Crystal  Case  Functional  Remark  O K-edge absorption onset at a cross section of 0.25 Mb [eV]  Centre of gravity of the oxygen K-edge X-ray absorption spectrum over 528–548 eV [eV]  E_peak (O K-edge XAS, peak 1 of 3) [eV]  O K-edge XAS peak position (peak 2 of 3) [eV]  Position of the 3rd of 3 oxygen K-edge X-ray absorption peaks [eV]
amorphous In-Ga oxide (In:Ga = 2:1)  O atom (of a hydroxyl; neighbours In at 2.11 Å (which has 5 O), In at 2.25 Å (5 O), In at 2.31 Å (6 O); H at 0.989 Å; 0.99 Å from the defect) at interstitial H (charge +1; as a hydroxyl; nearest metals In at 2.5 Å, In at 2.6 Å, Ga at 2.6 Å, In at 2.6 Å and In at 2.7 Å), 1 eV broadening, energy scale calibrated to ZnO's measured peak  LAK with a full core hole on r²SCAN geometries  such values missed their lab check; a learned potential made the glass  533.67  539.27  534.8  537.3  540.1
amorphous mixed oxide of indium, gallium and zinc in the atomic proportions 2:3:1  O atom (neighbours Ga at 1.90 Å (which has 5 O), In at 2.16 Å (5 O), In at 2.17 Å (6 O); 3.92 Å from the defect) at an O vacancy (charge 0; the missing O was bonded to 1 In and 2 Ga; nearest metals Ga at 1.4 Å, Ga at 1.7 Å, In at 2.3 Å, Ga at 3.5 Å and Zn at 3.6 Å), 1 eV broadening, energy scale calibrated to ZnO's measured peak  r²SCAN with half a core hole  such values missed their lab check; a learned potential made the glass  531.74  538.46  534.2  537.9  541.9